DFT results

tetragonal rutile SnO2, Zn_{Sn} center, charge +1, spin 3/2, about Cs symmetry by DD-PBE0 on HSE06 geometries (remark: a lower, rearranged state exists) -> N↑ − N↓ summed over all O atoms 3.05 electrons, N↑ − N↓ summed over all Sn atoms -0.04 electrons, N↑ − N↓ summed over all Zn atoms 0.00 electrons
cubic diamond (C), Be_{C}–N_{C}, charge 0, spin 1/2, about Cs symmetry, nucleus: N with 3 C at 1.50 to 1.51 Å and 1 Be at 1.62 Å, part of the defect, 2.75 Å from the atom with the most spin by PBEsol on HSE06 geometries -> ¹⁴N isotropic hyperfine coupling constant -1.35 MHz, axial part b of the ¹⁴N hyperfine interaction (A∥ = a_iso + 2b) 0.34 MHz, ¹⁴N nuclear quadrupole coupling constant -4.90 MHz, Voronoi spin population of the atom 0.004 electrons
γ-InSe (R3m, No. 160), Pt_{i} center by DD-RSH-CAM (remark: a lower state may be missing; spin-orbit coupling matters here, and is left out; less sure for a partly filled d or f shell; this method missed its lab check) -> transition level ε(1+/0) measured from the VBM 0.13 eV, transition level ε(1+/0) measured down from the CBM 1.31 eV
α-quartz SiO2 (P3221, No. 154), Ag_{Si} center, net spin 1 μB at charge -2 and 0 μB at charge -3, in a metastable form at charge -2 by r²SCAN (remark: an unsure charge correction; such energies were too low in their lab check) -> vertical emission energy for radiative capture of an electron by the defect in charge state -2 0.16 eV, vertical photoionisation energy for electron release from charge state -3 2.82 eV, classical (Franck-Condon) emission energy for radiative hole capture at charge -3 3.79 eV, Franck-Condon photoionization energy for hole release from charge -2 6.45 eV
zircon-type HfSiO4, Ti_{Hf}–Vac_{O}, charge -1, spin 1/2, about Cs symmetry, nucleus: O with 1 Si at 1.61 Å, 1 Ti at 2.13 Å and 1 Hf at 2.20 Å, 2.13 Å from the atom with the most spin, mean of 2 alike by r2SCAN on HSE06 geometries -> Voronoi spin population of the atom 0.021 electrons
WCl5 adsorbed on hydroxylated β-Ga2O3(010), with 5.8 terminal OH and 5.8 bridging OH per nm², coverage 0.73 per nm², intact by ωB97M-V//r2SCAN+rVV10 (remark: not checked against measurements; a bond of the surface opens) -> adsorption energy (negative if bound) -2.72 eV
hydroxylated alpha-phase Al2O3 (0001) with 15.3 × 10¹⁴ bridging OH groups per cm², Zr atom (bonded to 4 O, and to 3 O of the surface) of intact adsorbed Zr(OMe)4, coverage 0.73 per nm² by r2SCAN+rVV10 -> d_min(Zr–O) 1.95 Å, largest bond length d(Zr–O) 2.09 Å, minimum Zr–O bond distance to the substrate 2.42 Å, longest Zr–O bond length to the surface 2.43 Å, height above the topmost non-hydrogen atom of the adsorbate-free surface 1.9 Å
splitting of chemisorbed AlFI into adsorbed AlF and an iodine adatom on Al-terminated Ni2Al3(10-11) by harmonic transition-state theory on r2SCAN+rVV10//rev-vdW-DF2 (remark: the same calculation in rev-vdW-DF2 missed its lab check on barriers) -> log10 k_f(200 °C) in s⁻¹ 9.7, log10 k_f(300 °C) in s⁻¹ 10.1, log10 k_f(400 °C) in s⁻¹ 10.4, log10 of the reverse rate coefficient in s⁻¹ per surface site at 300 °C, for unit coverages of the reacting species 4.4
CH2CH2I on CH2CHCH2/Ru(0001) at a precoverage of 2.9 CH2CHCH2/nm², 1.02 nm² cell by rev-vdW-DF2 (remark: this method missed its lab check on clean surfaces; an adsorbed state may be short-lived) -> formation energy relative to CH4(g), HI(g) and H2(g) 1.00 eV
GaP, N_{P}–S_{P}, charge +1, Cs symmetry, local vibrational mode: the highest of 3 by r²SCAN -> mode kinetic energy fraction on the defect N 0.92, fractional contribution to the mode kinetic energy from a Ga neighbour 2.02 Å away from the N of the defect 0.04, vibration angle of the defect's N atom from a ⟨111⟩ direction 16 degrees
slab model of the tetragonal HfO2 (101) surface (P42/nmc, free-standing, 6 cation layers), indexed on a 3.6 × 3.6 × 5.2 Å cell, with 2 H2O taken up on each face, doped with 1 Ti for Hf per 45 Å² cell, dopants in the outermost cation layer at the face with the lower vacuum level before doping by PBEsol on r2SCAN+rVV10 geometries (remark: the same calculation in r2SCAN+rVV10 missed its lab check; includes the doped film's leaving its phase) -> Ti seg. energy vs. mid-film position (favorable when negative) -0.432 eV per Ti
tetragonal GeO2, N_{O}–N_{O}, charge -1, spin 1/2, about C1 symmetry, nucleus: Ge with 5 O at 1.89 to 1.90 Å and 1 N at 1.92 Å, 1.92 Å from the atom with the most spin by DD-PBE0 on HSE06 geometries (remark: the isotropic part lacks core polarization) -> ⁷³Ge Fermi contact hyperfine interaction 15.6 MHz, ⁷³Ge anisotropic hf coupling A_aniso (A∥ = A_iso + 2A_aniso) 0.43 MHz
Re (P63/mmc, No. 194), freestanding 0.89-nm-thick (0001)-oriented thin film, 4 atomic layers, 300 K, current along [11-20] by PBEsol + non-self-consistent spin-orbit coupling on rescaled r2SCAN geometries (remark: not checked against measurements) -> ballistic conductance normalised to width 12.4 G₀/nm, ballistic conductance per unit area 1.08 ×10¹⁵ S/m², ballistic conductance per unit area normalised by its bulk value 1.11, electrical conductivity normalized to the bulk value for the same constant relaxation time 1.31
stibnite Sb2S3 (Pnma, No. 62), Na_{Sb} center, on the 4c site with 6 S neighbours at a mean 2.84 Å by r2SCAN+rVV10 with HSE06 band edges (remark: a lower state may be missing; a further charge may be stable) -> lowest stable defect charge state -2 e
NbSi2 (P6222), Ag on Nb's site, rich limits set by the pure elements or spontaneous vacancies, ignoring other compounds by PBEsol on r2SCAN geometries (remark: not checked against measurements) -> solution energy of Ag under Nb-rich conditions, relative to bulk Ag 3.64 eV, solution energy of Ag under Si-rich conditions, relative to bulk Ag 1.66 eV
vacuum-separated ZrO2 (-111) slab containing 6 cation layers and constructed from the monoclinic structure (space group P21/c), with 2 H2O taken up on each face, doped with 1 Si for Zr per 44 Å² cell, dopants in the outermost cation layer by LDA on r2SCAN+rVV10 geometries (remark: the same calculation in r2SCAN+rVV10 missed its lab check; includes a lasting rearrangement of the host) -> seg. energy vs. mid-slab position (negative = favourable) -1.647 eV per Si